Simulation summary

r2SCAN on HSE06 geometries gives N<sub>O</sub>-Ti<sub>Zr</sub> in monoclinic ZrO<sub>2</sub> (charge 0, spin 1/2, on the O site with 3 Zr at a mean 2.09 Å, about C1 symmetry, nucleus: Zr with 6 O at 2.03 to 2.28 Å and 1 N at 2.24 Å, 2.24 Å from the atom with the most spin) (remark: not checked against measurements; this charge is never the stable one) a quadrupole interaction constant eQV_zz/h for zirconium-91 of -28.0 MHz.